formula & space group & method & calculated maximum bandgap in the neighbourhood of the Fermi energy [eV] & calculated energy separation between the highest filled and lowest empty states [eV] \\
\hline
GdOCl & P4/nmm & r²SCAN & 4.297 & 4.297 \\